Crystal  Space group  Case  Method  Remark  Surface energy [J/m²]  experimental value
B1 CdS (110)  -  5.7 Å thick  GGA-PBEsol  -  0.82  -
TaW2Mo3 (010)  Cmm2  4.5 Å thick  GGA-PBEsol  -  3.10  -
hcp Cu (11-20)  -  7.7 Å thick  EAM (force field)  -  2.09  Cu (Fm-3m): mean surface energy 1.78 J/m²
Ru  Fm-3m  (111) surface, 13.2 Å film  GGA-PBE  -  2.35  -
delta-WN (11-20)  P-6m2  7.2 Å thick  PET-OMAD-S (machine-learned potential)  -  1.93  -
Co2Pd (11-20)  P-3m1  3.9 Å thick  MACE-MPA-0 (machine-learned potential)  -  1.92  -
NiFe  P-6m2  (11-20) surface, 8.6 Å film  GGA-PBEsol  -  2.63  -
WMo2 (001)  Cmcm  4.4 Å thick  DFT-LDA  doubtful: it includes the strain energy of another functional's geometry  3.38  -
W3MoSi8 (010)  Cmmm  3.9 Å thick  GGA-PBEsol  -  2.66  -
fcc Ba (111)  -  10.7 Å thick  MS2  -  0.34  -
Ru2PtNi2Al5 (110)  P4/mmm  4.3 Å thick  GGA-PBEsol  -  2.04  -
FeCo3B2 (110)  Fmm2  3.6 Å thick  GGA-PBE  -  2.48  -
rock-salt ZrN (110)  Fm-3m  11.3 Å thick  PET-OMat-S (machine-learned potential)  -  2.27  -
rock-salt ScN (001)  Fm-3m  6.8 Å thick  GGA-PBE  -  1.20  -
ZrTiSi4 (110)  F222  8.6 Å thick  SevenNet-0 (machine-learned potential)  -  1.78  -
AlTaO4 (001)  P2/c  4.9 Å thick  GGA-PBE  -  1.22  -
AlGaP2 (001)  Pmmn  14.4 Å thick  RPBE  doubtful: it includes the strain energy of another functional's geometry  0.34  -
Hf2Ag (001)  I4/mmm  17.7 Å thick  SevenNet-l3i5 (machine-learned potential)  -  2.14  -
MnP-type NiSi  Pnma  (100) surface, 10.4 Å film  GGA-PBE  -  2.09  -
Pb3SSe2  Immm  (010) surface, 9.1 Å film  GGA-PBEsol  -  0.28  -
Ta2O5 (100)  Cmmm  7.7 Å thick  r2SCAN meta-GGA  -  0.75  -
VSe  P63/mmc  (10-10) surface, 12.7 Å film  GGA-PBEsol  -  0.81  -
Al2Cu  Immm  (110) surface, 4.5 Å film  EAM (force field)  -  1.17  -
Y2AlSnGe2 (100)  C2/m  20.8 Å thick  GGA-PBEsol  doubtful: it includes the strain energy of another functional's geometry  1.20  -
ZrTi2N3 (10-10)  P-3m1  5.3 Å thick  r²SCAN+rVV10  doubtful: it includes the strain energy of another functional's geometry  3.03  -
AuGaTe2  P3m1  (11-20) surface, 8.8 Å film  DFT-LDA  -  0.18  -
SnSiO4 (110)  C2221  10.2 Å thick  GGA-PBEsol  -  0.45  -
PtNiSi2  Pmc21  (010) surface, 11.7 Å film  GGA-PBE  -  1.96  -
CuAl3 (111)  Pm-3m  9.0 Å thick  GGA-PBE  doubtful: it includes the strain energy of another functional's geometry  0.72  -
rock-salt TiN  Fm-3m  (001) surface, 10.5 Å film  WC  doubtful: it includes the strain energy of another functional's geometry  1.61  -
alpha-cristobalite GeO2 (001)  P41212  12.6 Å thick  GGA-PBEsol  -  1.54  -
Zr3CN2 (10-10)  P-3m1  5.7 Å thick  PET-OMat-S (machine-learned potential)  -  2.52  -